Simulation summary

[r2SCAN+rVV10] freestanding (100)-oriented tetragonal Hf0.5Zr0.5O2 (P42/nmc) thin film with a thickness of 8 cation layers, indexed on a 3.6 × 3.6 × 5.2 Å cell, Hf and Zr in alternate planes, with 1 × (O replaced by NH) on each face per 37 Å² cell (remark: not checked against measurements; it may have no barrier to the lower form; sensitive to the arrangement of H; only metastable; the k-mesh can miss a band edge): electron affinity from the bulk CBM, averaged over both surfaces = 1.77 eV
[one-shot HSE06 on r2SCAN+rVV10 orbitals and geometries] free-standing (100)-oriented anatase TiO2 film (I41/amd, 8 cation layers thick), 2×1 cell, with 2 × (O replaced by 2 Cl) on each face per 72 Å² cell (remark: not checked against measurements; one-shot gaps come out too wide in this compound; the k-mesh can miss a band edge): E_vac − E_CBM averaged over both faces = 5.03 eV, calculated band gap (counting any surface states) = 4.03 eV
[r2SCAN+rVV10] substrate-free ZrO2 film 6 cation layers thick, cut parallel to the (010) plane of the monoclinic P21/c crystal, with 1 × (3 O replaced by 2 N) on each face per 27 Å² cell (remark: not checked against measurements; the k-mesh can miss a band edge): electron affinity from the bulk CBM, averaged over both surfaces = 1.99 eV